Compound, Theory, Internuclear separation of the reacting Ir–F bond in the first reactant [angstrom], Ir–F Mayer bond order in the first reactant (reacting bond), Ir partial charge in the first reactant (Hirshfeld scheme) [e], Length of the reacting H–H bond in the second reactant [angstrom], Mayer bond order (MBO) of the second reactant's reacting H–H bond
gas-phase conversion of IrHF5 to IrH2F4 via protonolysis by H2 with release of HF, ωB97X-D3(BJ), 1.91, 0.77, 0.77, 0.76, 1.00